Computed values

NbCoPdSi₂ [I-4m2]
functional: DFT-HSE06
remark: doubtful
elastic constant C44: 71.26 GPa
Poisson's ratio (Hill average): 0.353
longitudinal speed of sound in a polycrystal: 6.002 km/s
transverse speed of sound in a polycrystal: 2.860 km/s
elastic Debye temperature: 396.1 K